DFT results

ScAl [Pm-3m], Cd migration by the vacancy mechanism, on Sc's site, paired with a vacancy of Sc; optB86b-vdW on r²SCAN geometries (remark: the same calculation in r2SCAN missed its lab check; the whole cell distorts, so it may depend on the cell's size; an upper bound); diffusion activation energy at constant vacancy concentration 1.36 eV
WSi2 [I4/mmm, no. 139], Ir diffusion by exchange with a vacancy, starting from Ir on Si's site and a vacancy of Si, whose lowest pair has Ir moved to W's site; RPBE on r²SCAN geometries (remark: the same calculation in r2SCAN missed its lab check; may not be converged with the cell's size; an upper bound; sensitive to the numerical settings); diffusion activation energy at constant vacancy concentration 0.31 eV
Ru2Al3 [I4/mmm], Ti migration by the vacancy mechanism, on Ru's site, paired with a vacancy of Ru; r²SCAN (remark: this method missed its lab check; a structure wasn't relaxed in its final electronic state; an upper bound); diffusion activation energy at constant vacancy concentration 3.11 eV
TiSi2 [Cmcm, no. 63], Y diffusion by exchange with a vacancy, on Ti's site, paired with a vacancy of Ti, axes a < c < b; PBEsol on r²SCAN geometries (remark: the same calculation in r2SCAN missed its lab check; an upper bound); diffusion activation energy at constant vacancy concentration 5.75 eV